DFT results

PBE+D3(BJ) predicts that N-site Si in Ga2Al2NP3 (space group C2, no. 5) (1 out of 4) has a calculated largest spacing between adjacent energy levels near the Fermi level of 0.219 eV and a calculated ε(lowest unoccupied) − ε(highest occupied) of 0.000 eV.